formula  symmetry  case  theory  remark  result
triclinic Na₇LiGe₂O₈  P1  -  r2SCAN  -  V/N 12.8 Å3/atom
NiAs-type VP  P63/mmc  double counting: fixed, kelvin: 600  PBEsol+DMFT at 600 K with a fixed double counting  -  magnetic-ion PDOS normalized to the total DOS at the poorer DMFT gap edge (0 when the gap is absent or determined by a wide band) 0.0 %
tetragonal CoIr  P4/mmm  -  r²SCAN with spin-orbit coupling in second variation  -  r2SCAN orbital moment on the atom with the largest magnetic moment 0.061 μ_B
monoclinic Mn₂CrF₆  P2₁  -  r²SCAN+rVV10  -  enthalpy of formation -2.84 eV per atom
Na4ReN3  Cc  -  HSE06  -  computed electronic band gap 3.71 eV
tetragonal Cs₂Hg₃F₆  I4/mmm  -  r2SCAN  -  enthalpy of formation -1.81 eV per atom
cubic Ba₂ScVO₆  Fm3̄m  -  derived from G0W0 with the Bethe-Salpeter equation (from r²SCAN)  -  computed distance of the optical gap E_opt from 2.1 eV 0.01 eV
hexagonal ScCoPb  P6₃/mmc  -  r2SCAN  -  magnetization M 0.00 μ_B/atom
GdScSi  P4/nmm  -  r²SCAN+rVV10  -  magnetization M 2.94 μ_B/atom
rhombohedral ordered EuSe₀.₅S₀.₅  R3̄m  -  PBE  -  D_calc 6.45 g/cm^3; energy relative to the most stable decomposition products 7 meV per atom; cohesive energy per atom 4.50 eV per atom; density of states at the Fermi energy 0.46 per eV per atom
orthorhombic Ba₄FeO₅  Pmmm  -  r²SCAN+U  -  V/N 19.1 Å3/atom
Sr2NiPtO6  C2/m  -  r²SCAN+U  the magnetic order is undecided  magnetization M 0.00 μ_B/atom